Calculated properties

Q: What does r2SCAN-D4/SMD//B3LYP-D4 give for the aqueous cleavage of the Si-O bond of SiF3-OGe(OH)3 (a cluster model of SiGe's oxide) by F⁻ (3 further explicit waters, etchant at 1 mol/L, associative path) (remark: this method missed its lab check)?
A: The complexation free energy at 25 °C (reactant complex minus separated reactants) is 2.2 kJ mol⁻¹, the ΔG of the first intermediate (adduct) vs. separated reactants at 25 °C is -45.2 kJ mol⁻¹, the ΔG of TS2 vs. separated reactants (Si–O formation, 25 °C) is -24.4 kJ mol⁻¹, the second-intermediate free energy referenced to the free reactants (adduct, 25 °C) is -33.0 kJ mol⁻¹, the ΔG(TS3, 3 H transfers) vs. separated reactants at 25 °C is -16.2 kJ mol⁻¹ and the free energy of adduct intermediate IM3 with respect to the isolated reactants at 25 °C is -17.6 kJ mol⁻¹.

Q: What does r²SCAN give for an O vacancy near the interface of SiO₂ deposited on the polar faces of GaN (N-face (0001̄) GaN/a-SiO₂ interface 2, site 2.7 Å into the SiO₂, bonded to 2 Si, E_F = E_VBM of GaN, μ from O₂ molecules) (remark: one site in one model; not checked against measurements)?
A: The E_form(q = +1) is 3.90 eV and the E_form(q = 0) is 5.85 eV.

Task: estimate the binary-encounter-Bethe (BEB) theory on Hartree-Fock orbitals with an ωB97M-V threshold result for gaseous GaFBr (name: bromofluorogallium) (remark: not checked against measurements).
Answer: electron-impact ionisation rate coefficient for Maxwellian electrons at kT = 2 eV 1.9e-16 m³/s, electron-impact ionisation rate coefficient for Maxwellian electrons at kT = 3 eV 1.6e-15 m³/s, electron-impact ionisation rate coefficient for Maxwellian electrons at kT = 5 eV 1e-14 m³/s and electron-impact ionisation rate coefficient for Maxwellian electrons at kT = 10 eV 5.3e-14 m³/s

Task: estimate the r²SCAN result for an O atom (bonded to 3 In and 1 Ga; 3.84 Å from the defect) at an O vacancy holding one H (charge +1; as H on metal; the missing O was bonded to 2 In and 2 Zn; nearest metals Zn at 2.0 Å, In at 2.1 Å, In at 2.4 Å, Zn at 2.6 Å and Zn at 3.1 Å) in amorphous In-Ga-Zn oxide (In:Ga:Zn = 3:1:1) (remark: such values missed their lab check; a learned potential made the glass).
Answer: ¹⁷O QCC (C_Q) 3.20 MHz and asymmetry η_Q of the quadrupole coupling tensor 0.06

Task: estimate the r²SCAN result for wurtzite-type ZnO containing Ge at 4.17% of cation sites and charge-balancing cation vacancies at 4.17% of cation sites (zero pressure, one Zn₄₄Ge₂O₄₈ SQS, single-domain state) (remark: not checked against measurements).
Answer: e33 piezoelectric coefficient 1.24 C/m2, e31 piezoelectric coefficient -0.64 C/m2, e15 piezoelectric coefficient -0.46 C/m2 and effective thin-film piezoelectric coefficient e31,f -1.24 C/m2

Task: estimate the r²SCAN result for the (100) molybdenum disilicide surface (I4/mmm, no. 139) (C11b structure, 16.0 Å thick slab, stepped cleavage in a 3.20 × 15.63 Å surface cell, Mo atom 1.52 Å below the topmost atom).
Answer: q_Bader 0.18 e and shortest molybdenum-silicon distance 2.549 Å

Task: estimate the harmonic transition-state theory on r2SCAN+rVV10//rev-vdW-DF2 result for the reaction Si(CH3)(OCH(CH2N(CH3)2)(CH3))* → SiOCH(CH2N(CH3)2)(CH3)* + CH3* on Ni(111) (remark: the same calculation in rev-vdW-DF2 missed its lab check on barriers).
Answer: 200 °C forward rate constant, log10(k/s⁻¹) 1.5, 300 °C forward rate constant, log10(k/s⁻¹) 3.5, 400 °C forward rate constant, log10(k/s⁻¹) 4.9 and log10 of the reverse reaction rate per site in s⁻¹ at unit coverages and 300 °C 5.4

Task: estimate the r²SCAN result for an O atom (neighbours Zn at 2.07 Å (which has 4 O), Zn at 2.07 Å (4 O), In at 2.09 Å (4 O), In at 2.21 Å (5 O); 2.73 Å from the defect) at an O vacancy (charge +2; the missing O was bonded to 2 In, 1 Ga and 1 Zn; nearest metals Zn at 1.9 Å, Ga at 2.0 Å, In at 2.3 Å, In at 3.1 Å and In at 3.6 Å) in low-density amorphous structure of InGaZnO₄ at 5.24 grams per cubic centimetre (remark: such values missed their lab check; a learned potential made the glass; includes a lasting rearrangement of the glass; the sign means little, as η is near 1).
Answer: ¹⁷O QCC (C_Q) -2.37 MHz and asymmetry η_Q of the quadrupole coupling tensor 0.96

Task: estimate the PBEsol ΔSCF on r2SCAN+rVV10 geometries result for a W atom (in F3W; bonded to 3 F, and to 2 Mo of the surface) of the adsorbed product of the step WF4* → WF3* + F* (earlier: WF6 dissociates at its bond to F, then the fragment gives F to the face) on bare Mo(110) (coverage 0.89 per nm²) (remark: its lab check passed, but had no case like this; its calibration, in a metal, may not carry over; the product may have lower forms; less sure for a transition metal in a compound).
Answer: binding energy of the W 4f7/2 photoemission line (zero at the Fermi level, calibrated using one measured line) 31.93 eV

Q: What does r2SCAN+rVV10 give for an isolated HfO₂(111) slab of 2 cation planes built from the cubic P4̄3m phase (before adsorption) (remark: not checked against measurements; the film left that phase as it relaxed, and what it became depends on the search)?
A: The average bond distance in metal layer 1 counting inward from the surface (mean of top and bottom) is 2.173 Å.

Q: What does CCSD(T)//ωB97X-D3(BJ) give for the gas-phase ion-pair formation e⁻ + RuH(CO)3 → Ru(CO)3⁺ + H⁻ + e⁻ (remark: not checked against measurements)?
A: The thermochemical reaction threshold ΔE(0 K) is 9.35 eV.

Q: What does optB88-vdW//rev-vdW-DF2 give for the elementary step SiCl₃I* → SiCl₂I* + Cl* on the Si-terminated (011) surface of MnP-type RhSi (axes b < a < c) (remark: the same calculation in rev-vdW-DF2 missed its lab check; further bonds break past the saddle)?
A: The energy barrier for the surface reaction from the adsorbed initial state is 0.29 eV and the TS energy vs. gas-phase reactant is -0.47 eV.